HISS gives TaMo3Se6Te2 (space group No. 8) (+2% axial strain in the [100] direction) a calculated electronic band gap of 0.00 eV.